DFT (LDA) predicts that wurtzite AlN with Mg on 8.33% of the cation sites and O on 8.33% of the anion sites (stress-free, one quasi-random Al44Mg4N44O4 cell) (remark: the same calculation in r2SCAN+rVV10 missed its lab check) has an ordinary component of the high-frequency dielectric tensor, E ⊥ c of 4.34 and a high-frequency relative permittivity ε∞ along c of 4.55.
DFT-r2SCAN gives wurtzite AlN with Sc on 8.33% of the cation sites (stress-free, one quasi-random Al44Sc4N48 cell) (remark: the same calculation in r2SCAN+rVV10 missed its lab check) an ordinary component of the high-frequency dielectric tensor, E ⊥ c of 4.38 and a high-frequency relative permittivity ε∞ along c of 4.58.
DFT-r2SCAN predicts that Ti-doped wurtzite Al0.67Sc0.33N with Ti on 18.8% of cation sites and charge-compensating vacancies on 6.25% of cation sites (σ = 0, single SQS configuration, Al20Sc16Ti9N48) (remark: the same calculation in r2SCAN+rVV10 missed its lab check) has an ordinary component of the high-frequency dielectric tensor, E ⊥ c of 6.00 and a high-frequency relative permittivity ε∞ along c of 6.62.
DFT-PBEsol predicts that wurtzite-structure AlN with 33.3% of its cation sites occupied by Y ((0001)-oriented film at -3% biaxial strain, single Al32Y16N48 special quasirandom structure) (remark: the same calculation in r2SCAN+rVV10 missed its lab check) has an ordinary component of the high-frequency dielectric tensor, E ⊥ c of 5.72 and a high-frequency relative permittivity ε∞ along c of 5.79.
DFT-r2SCAN predicts that strontium- and titanium-codoped wurtzite GaN, with 12.5% and 12.5% of cation sites occupied, respectively (σ = 0, single SQS configuration, Ga36Sr6Ti6N48) (remark: the same calculation in r2SCAN+rVV10 missed its lab check) has an ordinary component of the high-frequency dielectric tensor, E ⊥ c of 6.08 and a high-frequency relative permittivity ε∞ along c of 6.25.
DFT-r2SCAN predicts that magnesium- and titanium-codoped wurtzite GaN, with 8.33% and 8.33% of cation sites occupied, respectively ((0001)-oriented film at +2% biaxial strain, single Ga40Mg4Ti4N48 special quasirandom structure) (remark: the same calculation in r2SCAN+rVV10 missed its lab check) has an ordinary component of the high-frequency dielectric tensor, E ⊥ c of 5.74 and a high-frequency relative permittivity ε∞ along c of 5.88.
r²SCAN+rVV10 predicts that magnesium- and hafnium-codoped wurtzite AlN, with 16.7% and 16.7% of cation sites occupied, respectively ((0001)-oriented film at +2% biaxial strain, single Al32Mg8Hf8N48 special quasirandom structure) (remark: this method missed its lab check) has an ordinary component of the high-frequency dielectric tensor, E ⊥ c of 4.80 and a high-frequency relative permittivity ε∞ along c of 5.07.
DFT-r2SCAN gives wurtzite GaN with B on 4.17% of the cation sites (stress-free, one quasi-random Ga46B2N48 cell) (remark: the same calculation in r2SCAN+rVV10 missed its lab check) an ordinary component of the high-frequency dielectric tensor, E ⊥ c of 5.37 and a high-frequency relative permittivity ε∞ along c of 5.54.
r²SCAN+rVV10 gives boron- and gadolinium-codoped wurtzite AlN, with 4.17% and 4.17% of cation sites occupied, respectively (σ = 0, single SQS configuration, Al44B2Gd2N48) (remark: this method missed its lab check) an ordinary component of the high-frequency dielectric tensor, E ⊥ c of 4.42 and a high-frequency relative permittivity ε∞ along c of 4.56.
DFT-HSE06 predicts that wurtzite Al0.75Sc0.25N with Zn on 2.08% of the cation sites and Hf on 2.08% of the cation sites (stress-free, one quasi-random Al34Sc12HfZnN48 cell) (remark: the same calculation in r2SCAN+rVV10 missed its lab check) has an ordinary component of the high-frequency dielectric tensor, E ⊥ c of 4.68 and a high-frequency relative permittivity ε∞ along c of 4.88.
DFT-r2SCAN predicts that wurtzite AlN with Sc on 25% of the cation sites ((0001) film at 0% biaxial strain, one quasi-random Al36Sc12N48 cell) (remark: the same calculation in r2SCAN+rVV10 missed its lab check) has an ordinary component of the high-frequency dielectric tensor, E ⊥ c of 4.77 and a high-frequency relative permittivity ε∞ along c of 4.99.
DFT-r2SCAN predicts that zinc- and titanium-codoped wurtzite GaN, with 16.7% and 16.7% of cation sites occupied, respectively ((0001)-oriented film at 0% biaxial strain, single Ga32Zn8Ti8N48 special quasirandom structure) (remark: the same calculation in r2SCAN+rVV10 missed its lab check) has an ordinary component of the high-frequency dielectric tensor, E ⊥ c of 6.14 and a high-frequency relative permittivity ε∞ along c of 6.39.
DFT (LDA) gives wurtzite AlN with Zn on 16.7% of the cation sites and Zr on 16.7% of the cation sites (stress-free, one quasi-random Al32Zn8Zr8N48 cell) (remark: the same calculation in r2SCAN+rVV10 missed its lab check) an ordinary component of the high-frequency dielectric tensor, E ⊥ c of 5.68 and a high-frequency relative permittivity ε∞ along c of 5.90.
DFT-HSE06 predicts that magnesium- and zirconium-codoped wurtzite AlN, with 4.17% and 4.17% of cation sites occupied, respectively (σ = 0, single SQS configuration, Al44Mg2Zr2N48) (remark: the same calculation in r2SCAN+rVV10 missed its lab check) has an ordinary component of the high-frequency dielectric tensor, E ⊥ c of 4.27 and a high-frequency relative permittivity ε∞ along c of 4.47.
DFT-HSE06 predicts that wurtzite-structure ZnO with 75% of its cation sites occupied by Mg (σ = 0, single SQS configuration, Mg36Zn12O48) (remark: the same calculation in r2SCAN+rVV10 missed its lab check) has an ordinary component of the high-frequency dielectric tensor, E ⊥ c of 2.93 and a high-frequency relative permittivity ε∞ along c of 3.00.
DFT-r2SCAN gives wurtzite GaN doped with Be on 18.8% of cation sites and charge-compensated by vacancies on 6.25% of the N sites (σ = 0, single SQS configuration, Ga39Be9N45) (remark: the same calculation in r2SCAN+rVV10 missed its lab check) an ordinary component of the high-frequency dielectric tensor, E ⊥ c of 5.23 and a high-frequency relative permittivity ε∞ along c of 5.36.